r2SCAN run on monoclinic Ti₅Nb₂ (space group No. 15) finished: E_form = 0.08 eV atom⁻¹
r²SCAN+rVV10 with HSE06 band edges run on CsBr(110) [Pm3̄m] on top of Si₃Ge(110) [P4̄m2] [diamond structure (100)], fit 2 finished: valence band discontinuity ΔEv (positive if higher in the film) = -2.01 eV, conduction band discontinuity ΔEc (positive if higher in the film) = 2.73 eV
r²SCAN+rVV10 run on Al(111) [Fm3̄m] on top of Pm(0001) [P6₃/mmc] finished: work of separation = 2.43 J/m^2, shortest nearest-neighbor distance across the interface = 2.92 angstrom, ΔΦ (film relative to the substrate) = 0.741 eV
r²SCAN+rVV10 run on vertical phosphorene/PbI₂ heterostructure of monolayers finished: E_bind = 12.2 meV/Å², van der Waals gap = 3.64 angstrom, interface dipole = 0.0823 eV
r²SCAN+rVV10 run on W(110) coating on lithiophosphate-type Li₃PO₄(110) finished: interlayer distance at the interface = 2.37 angstrom
r²SCAN+rVV10 run on Au(100) [Fm3̄m] on top of CoSi(100) [P2₁3] finished: work of separation = 2.56 J/m^2, shortest nearest-neighbor distance across the interface = 2.37 angstrom, ΔΦ (film relative to the substrate) = 0.521 eV
r²SCAN with HSE06 band edges run on Cu/CdZnTe₂(110) metal-semiconductor junction (remark: this method failed a lab check: a barrier's change between two contacts on one III–V crystal; this method failed a lab check: a barrier's change between two nitrides or other such compounds on Si or Ge) finished: φBn = 0.495 eV, φBp = 0.981 eV
r²SCAN+rVV10 run on CuBS₂(103) [I4̄2d] on top of FeP₂(001) [Pnnm] finished: work of separation = 1.42 J/m^2, shortest nearest-neighbor distance across the interface = 2.19 angstrom, interface dipole = -0.159 eV
r²SCAN+rVV10 run on I4/mmm OsAl2(001) on R-3c Al2O3(01-12) finished: work of separation = 1.52 J/m^2, shortest nearest-neighbor distance across the interface = 1.88 angstrom, interface dipole = 0.0482 eV
r²SCAN+rVV10 run on GaN(110) [F4̄3m] on top of InAs(110) [F4̄3m] finished: work of separation = 1.21 J/m^2, shortest nearest-neighbor distance across the interface = 2.25 angstrom, interface dipole = 0.192 eV
r2SCAN run on tetragonal KBiF₄ (space group No. 123), (100) slab finished: surface energy per unit area = 0.32 J/m^2
r2SCAN run on hexagonal Dy₃Pd₂Hg₃ (space group No. 189) finished: E_form = -0.77 eV atom⁻¹
r²SCAN+rVV10 run on BeS(110) [F4̄3m] on top of Sr₃SiO(010) [Pnma], fit 3 finished: work of separation = 1.15 J/m^2, shortest nearest-neighbor distance across the interface = 1.50 angstrom, interface dipole = 1.63 eV
r²SCAN with HSE06 band edges run on Ta2Si on Si(111) finished: φBn = 0.521 eV, φBp = 0.598 eV
r²SCAN+rVV10 run on PtTeSe on ZrSSe finished: E_bind = 14.5 meV/Å², van der Waals gap = 3.37 angstrom, interface dipole = -0.0424 eV
r²SCAN+rVV10 with HSE06 band edges run on F-43m CuBr(111)A on R-3c Al2O3(0001) finished: valence band discontinuity ΔEv (positive if higher in the film) = 2.25 eV, conduction band discontinuity ΔEc (positive if higher in the film) = -3.76 eV
r²SCAN+rVV10 run on ZnSnP₂(100) [I4̄2d] on top of BaTiO₃(100) [Amm2], fit 2 finished: work of separation = 0.452 J/m^2, shortest nearest-neighbor distance across the interface = 1.66 angstrom, interface dipole = 0.0491 eV
r2SCAN run on hexagonal TiFe₆Ge₆ (space group No. 191), (112̄0) slab finished: surface energy per unit area = 1.58 J/m^2
r²SCAN+rVV10 with HSE06 band edges run on AsS₂(100) [P2₁] on top of Al₂O₃(0001) [R3̄c] finished: valence band discontinuity ΔEv (positive if higher in the film) = 1.70 eV, conduction band discontinuity ΔEc (positive if higher in the film) = -4.45 eV
r²SCAN+rVV10 with HSE06 band edges run on NdSF(001) [P4/nmm] on top of BaSnO₃(100) [Pm3̄m] (remark: 4f levels left out) finished: valence band discontinuity ΔEv (positive if higher in the film) = 0.622 eV, conduction band discontinuity ΔEc (positive if higher in the film) = 0.0914 eV
r²SCAN+rVV10 run on PrMg₂(110) [Fd3̄m] on top of Mo₃B₂(201) [P4/mbm] finished: work of separation = 3.08 J/m^2, shortest nearest-neighbor distance across the interface = 2.30 angstrom, ΔΦ (film relative to the substrate) = -1.19 eV
r2SCAN run on trigonal TbAl₂Ge₂ (space group No. 164) (remark: 4f moments left out) finished: net spin moment = 0.00 μ_B/atom
r²SCAN+rVV10 with HSE06 band edges run on Ta(100)/1L Bi₂Te₃ junction (remark: the sheet didn't stay whole; this method failed a lab check: a barrier's change between two contacts, against spectra) finished: φBp = 1.17 eV
r²SCAN+rVV10 run on P4/nmm Bi2OS2(001) on Fm-3m PbTe(100) finished: work of separation = 0.387 J/m^2, shortest nearest-neighbor distance across the interface = 3.38 angstrom, interface dipole = 0.0513 eV